amorphous 5:1:6 indium-gallium-zinc oxide, interstitial H (charge -1; with two electrons trapped on metals); r2SCAN (remark: not checked against measurements; a learned potential made the glass; with the core hole its sign may differ; most sites may ionize in a larger cell; some sites aren't minima in HSE06; most sites include a lasting rearrangement of the glass; most sites are probably less stable than at charge +1); scatter (1σ) of the initial-state O 1s binding-energy shift (among 31 sites, each averaged over the O other than a hydroxyl's within 4 Å of the defect, relative to the same atoms without it) 0.07 eV